DFT results

Within PET-MAD-S 1.6 (machine-learned potential), Cd₄Be₃S₆Se (space group R3m, #160) is found to have an elastic constant C44 of 18.27 GPa, an isotropic Poisson ratio (VRH) of 0.344, a longitudinal wave speed cL in a polycrystal of 4.765 km/s, a S-wave velocity of the polycrystalline material of 2.321 km/s and a ΘD (elastic) of 282.1 K.
Within SevenNet-0 (machine-learned potential), CuGa2PSe2 (space group I-4m2) is found to have an elastic constant C44 of 29.99 GPa, an isotropic Poisson ratio (VRH) of 0.345, a longitudinal wave speed cL in a polycrystal of 4.437 km/s, a S-wave velocity of the polycrystalline material of 2.156 km/s and a ΘD (elastic) of 257.7 K.
NaCdPS₄ (space group I4̄, #82) was studied in SevenNet-0 (machine-learned potential), where its elastic constant C44 equals 3.93 GPa, its isotropic Poisson ratio (VRH) equals 0.411, its longitudinal wave speed cL in a polycrystal equals 3.276 km/s, its S-wave velocity of the polycrystalline material equals 1.274 km/s and its ΘD (elastic) equals 142.6 K.
Within PET-MAD-S 1.6 (machine-learned potential), Cd₈Ge (space group I4/mmm, #139) is found to have an elastic constant C44 of 0.57 GPa and an isotropic Poisson ratio (VRH) of 0.468.
Within PET-OMAD-S (machine-learned potential), chalcopyrite CuAlS₂ (space group I4̄2d, #122) is found to have an elastic constant C44 of 46.29 GPa, an isotropic Poisson ratio (VRH) of 0.333, a longitudinal wave speed cL in a polycrystal of 6.076 km/s, a S-wave velocity of the polycrystalline material of 3.043 km/s and a ΘD (elastic) of 387.4 K.
Within PET-OMat-S (machine-learned potential), Mg₂VO₃ (space group P3̄m1, #164) (remark: doubtful: it relaxed to a cell whose proportions differ from the given one's by over 8%) is found to have an elastic constant C44 of 101.1 GPa, an isotropic Poisson ratio (VRH) of 0.225, a longitudinal wave speed cL in a polycrystal of 8.306 km/s, a S-wave velocity of the polycrystalline material of 4.945 km/s and a ΘD (elastic) of 754.0 K.
Within PBEsol, RuCuP (space group F4̄3m, #216) is found to have an elastic constant C44 of 68.55 GPa, an isotropic Poisson ratio (VRH) of 0.357, a longitudinal wave speed cL in a polycrystal of 6.061 km/s, a S-wave velocity of the polycrystalline material of 2.854 km/s and a ΘD (elastic) of 403.6 K.
Ga₃Al₄As₄Sb₃ (space group R3m, #160) was studied in MACE-MPA-0 (machine-learned potential), where its elastic constant C44 equals 24.57 GPa, its isotropic Poisson ratio (VRH) equals 0.294, its empirical Vickers hardness estimate equals 4.266 GPa, its longitudinal wave speed cL in a polycrystal equals 4.640 km/s, its S-wave velocity of the polycrystalline material equals 2.505 km/s and its ΘD (elastic) equals 281.5 K.
Y₃O₂ (space group R3̄m, #166) (keeping the Y₃N₂ lattice) was studied in MACE-MPA-0 (machine-learned potential), where its elastic constant C44 equals 43.23 GPa, its isotropic Poisson ratio (VRH) equals 0.212, its longitudinal wave speed cL in a polycrystal equals 4.751 km/s, its S-wave velocity of the polycrystalline material equals 2.872 km/s and its ΘD (elastic) equals 356.1 K.
In₂Sn₇ (space group P3̄1m, #162) was studied in MACE-MPA-0 (machine-learned potential), where its elastic constant C44 equals 5.76 GPa, its isotropic Poisson ratio (VRH) equals 0.430, its longitudinal wave speed cL in a polycrystal equals 2.717 km/s, its S-wave velocity of the polycrystalline material equals 0.951 km/s and its ΘD (elastic) equals 106.6 K.
NpSb₂ (space group P4/nmm, #129) was studied in PET-OMat-S (machine-learned potential) (remark: not the ground state), where its elastic constant C44 equals 23.12 GPa, its isotropic Poisson ratio (VRH) equals 0.287, its longitudinal wave speed cL in a polycrystal equals 3.305 km/s, its S-wave velocity of the polycrystalline material equals 1.807 km/s and its ΘD (elastic) equals 200.3 K.
Within PET-MAD-S 1.6 (machine-learned potential), HfWTi₃C₅ (space group R3m, #160) is found to have an elastic constant C44 of 185.6 GPa, an isotropic Poisson ratio (VRH) of 0.212, a longitudinal wave speed cL in a polycrystal of 7.254 km/s, a S-wave velocity of the polycrystalline material of 4.385 km/s and a ΘD (elastic) of 655.2 K.
MnWB (space group P4/mbm, #127) was studied in HISS (remark: doubtful), where its elastic constant C44 equals 97.12 GPa, its highest spin magnetic moment among all atomic sites equals 4.161 Bohr magnetons, its isotropic Poisson ratio (VRH) equals 0.201, its longitudinal wave speed cL in a polycrystal equals 5.895 km/s, its S-wave velocity of the polycrystalline material equals 3.605 km/s and its ΘD (elastic) equals 513.6 K.
GdAgAl₄Ge₂ (space group R3̄m, #166) was studied in SevenNet-l3i5 (machine-learned potential), where its elastic constant C44 equals 17.35 GPa, its isotropic Poisson ratio (VRH) equals 0.401, its longitudinal wave speed cL in a polycrystal equals 4.500 km/s, its S-wave velocity of the polycrystalline material equals 1.829 km/s and its ΘD (elastic) equals 225.8 K.
Within MACE-MPA-0 (machine-learned potential), NaCdBr₃ (space group R3̄, #148) is found to have an elastic constant C44 of 6.74 GPa, an isotropic Poisson ratio (VRH) of 0.337, a longitudinal wave speed cL in a polycrystal of 2.715 km/s, a S-wave velocity of the polycrystalline material of 1.347 km/s and a ΘD (elastic) of 144.0 K.
AgInSn (space group F4̄3m, #216) (keeping the CuInSn lattice) was studied in PBEsol, where its elastic constant C44 equals 17.76 GPa, its isotropic Poisson ratio (VRH) equals 0.434, its longitudinal wave speed cL in a polycrystal equals 4.061 km/s, its S-wave velocity of the polycrystalline material equals 1.388 km/s and its ΘD (elastic) equals 170.3 K.
Sc₂Y₂GaSb₅ (space group R3̄m, #166) was studied in PET-OMAD-S (machine-learned potential), where its elastic constant C44 equals 32.00 GPa, its isotropic Poisson ratio (VRH) equals 0.341, its longitudinal wave speed cL in a polycrystal equals 3.929 km/s, its S-wave velocity of the polycrystalline material equals 1.932 km/s and its ΘD (elastic) equals 217.8 K.
BiGaSeO₆ (space group P312, #149) was studied in PET-OMAD-S+D3(BJ) (machine-learned potential), where its elastic constant C44 equals 76.71 GPa, its isotropic Poisson ratio (VRH) equals 0.304, its longitudinal wave speed cL in a polycrystal equals 5.888 km/s, its S-wave velocity of the polycrystalline material equals 3.122 km/s and its ΘD (elastic) equals 456.0 K.
Within PET-OMat-S (machine-learned potential), Ti₃MnPd₄ (space group P4/mmm, #123) is found to have an elastic constant C44 of 38.54 GPa, an isotropic Poisson ratio (VRH) of 0.393, a longitudinal wave speed cL in a polycrystal of 4.870 km/s, a S-wave velocity of the polycrystalline material of 2.047 km/s and a ΘD (elastic) of 279.1 K.
ordered Mg₀.₅Cd₀.₅Se (space group I4̄2d, #122) was studied in PET-MAD-S 1.6 (machine-learned potential), where its elastic constant C44 equals 24.25 GPa, its isotropic Poisson ratio (VRH) equals 0.342, its longitudinal wave speed cL in a polycrystal equals 3.973 km/s, its S-wave velocity of the polycrystalline material equals 1.948 km/s and its ΘD (elastic) equals 215.8 K.
Within PET-MAD-S 1.6 (machine-learned potential), Ru₄PtGa₅ (space group P4/mmm, #123) is found to have an elastic constant C44 of 72.02 GPa, an isotropic Poisson ratio (VRH) of 0.328, a longitudinal wave speed cL in a polycrystal of 4.969 km/s, a S-wave velocity of the polycrystalline material of 2.515 km/s and a ΘD (elastic) of 350.8 K.
Within PET-OMAD-S (machine-learned potential), CaAg₂Al (space group P6₃/mmc, #194) is found to have an elastic constant C44 of 27.94 GPa, an isotropic Poisson ratio (VRH) of 0.299, a longitudinal wave speed cL in a polycrystal of 4.024 km/s, a S-wave velocity of the polycrystalline material of 2.154 km/s and a ΘD (elastic) of 261.2 K.
CrAs₂ (space group P6̄m2, #187) was studied in r2SCAN, where its elastic constant C44 equals 62.72 GPa, its isotropic Poisson ratio (VRH) equals 0.293, its longitudinal wave speed cL in a polycrystal equals 5.203 km/s, its S-wave velocity of the polycrystalline material equals 2.814 km/s and its ΘD (elastic) equals 362.6 K.
Within AM05, TaB (space group Fm3̄m, #225) (keeping the TaC lattice) is found to have an elastic constant C44 of 152.7 GPa, an isotropic Poisson ratio (VRH) of 0.253, a longitudinal wave speed cL in a polycrystal of 6.726 km/s, a S-wave velocity of the polycrystalline material of 3.865 km/s and a ΘD (elastic) of 576.1 K.